Relaxed structures from a DFT study of Ag at the coherent interface of Ir(111) with Ru(0001)

They can include metastable forms and reference structures, such as a clean host or a free molecule. Learned potentials proposed many of the starting structures, and made any amorphous part.

A slab (AgIr72Ru48), relaxed in r2SCAN with the first 24 atoms held:
121
Lattice="8.1561 4.7089 0 -8.1561 4.7089 0 0 0 32.53" pbc="T T F"
Ru -1.365 2.354 12.793
Ru 1.354 2.354 12.793
Ru 4.073 2.354 12.793
Ru -5.443 4.709 12.793
Ru -2.724 4.709 12.793
Ru -0.005 4.709 12.793
Ru 2.713 4.709 12.793
Ru 5.432 4.709 12.793
Ru 8.151 4.709 12.793
Ru -1.365 7.063 12.793
Ru 1.354 7.063 12.793
Ru 4.073 7.063 12.793
Ir -0.005 1.57 14.965
Ir 2.713 1.569 14.965
Ir -4.083 3.924 14.965
Ir -1.365 3.924 14.965
Ir 1.354 3.924 14.965
Ir 4.073 3.924 14.965
Ir 6.791 3.924 14.965
Ir -2.724 6.278 14.965
Ir -0.005 6.278 14.965
Ir 2.713 6.278 14.965
Ir 5.432 6.278 14.965
Ir 1.354 8.633 14.965
Ag 1.35 0.779 4.267
Ru -0.025 1.578 6.505
Ru 2.73 1.578 6.504
Ru -4.092 3.926 6.498
Ru -1.367 3.919 6.502
Ru 1.353 3.913 6.498
Ru 4.073 3.919 6.502
Ru 6.797 3.926 6.498
Ru -2.727 6.278 6.502
Ru -0.004 6.277 6.502
Ru 2.71 6.276 6.502
Ru 5.433 6.279 6.502
Ru 1.353 8.609 6.506
Ru 1.354 2.355 8.547
Ru -5.441 4.706 8.547
Ru -2.723 4.707 8.541
Ru -0.007 4.709 8.541
Ru 2.713 4.709 8.541
Ru 5.43 4.707 8.541
Ru 8.147 4.706 8.547
Ru -1.366 7.06 8.541
Ru 4.073 7.06 8.541
Ru -1.375 2.358 8.552
Ru 4.082 2.358 8.552
Ru 1.353 7.05 8.553
Ru -0.008 1.568 10.671
Ru 2.711 1.568 10.672
Ru -4.085 3.921 10.672
Ru -1.366 3.923 10.677
Ru 1.352 3.923 10.672
Ru 4.069 3.923 10.677
Ru 6.788 3.921 10.672
Ru -2.726 6.275 10.677
Ru -0.009 6.276 10.677
Ru 2.713 6.276 10.677
Ru 5.429 6.275 10.677
Ru 1.351 8.63 10.671
Ir 1.356 0.786 17.214
Ir -5.441 3.141 17.214
Ir -2.722 3.14 17.215
Ir -0.003 3.14 17.214
Ir 2.715 3.14 17.214
Ir 5.433 3.14 17.215
Ir -4.082 5.495 17.214
Ir -1.363 5.495 17.215
Ir 1.356 5.496 17.215
Ir 4.074 5.495 17.215
Ir 6.793 5.495 17.214
Ir -0.004 7.85 17.214
Ir -0.002 0.002 19.431
Ir -4.081 2.357 19.431
Ir -1.362 2.357 19.431
Ir 1.357 2.357 19.431
Ir 4.076 2.357 19.431
Ir -5.44 4.711 19.431
Ir -2.721 4.712 19.431
Ir -0.002 4.711 19.431
Ir 2.716 4.711 19.431
Ir 5.435 4.712 19.431
Ir -1.362 7.066 19.431
Ir 1.357 7.066 19.431
Ir -2.721 1.572 21.658
Ir -0.003 1.572 21.658
Ir 2.716 1.572 21.658
Ir -6.8 3.927 21.658
Ir -4.081 3.927 21.658
Ir -1.362 3.927 21.658
Ir 1.357 3.927 21.658
Ir 4.075 3.927 21.658
Ir 6.794 3.927 21.658
Ir -2.722 6.281 21.658
Ir -0.003 6.282 21.658
Ir 2.716 6.282 21.658
Ir -1.362 0.788 23.866
Ir 1.357 0.788 23.867
Ir -5.44 3.143 23.866
Ir -2.721 3.143 23.866
Ir -0.003 3.143 23.866
Ir 2.716 3.143 23.866
Ir 5.435 3.143 23.866
Ir -4.08 5.497 23.866
Ir -1.362 5.497 23.866
Ir 1.357 5.497 23.866
Ir 4.076 5.497 23.866
Ir -0.002 7.852 23.866
Ir -0.003 0.004 26.036
Ir -4.08 2.358 26.036
Ir -1.362 2.358 26.036
Ir 1.357 2.359 26.036
Ir 4.076 2.358 26.036
Ir -5.439 4.713 26.036
Ir -2.721 4.713 26.036
Ir -0.002 4.713 26.036
Ir 2.716 4.713 26.036
Ir 5.435 4.713 26.036
Ir -1.362 7.067 26.036
Ir 1.357 7.067 26.036
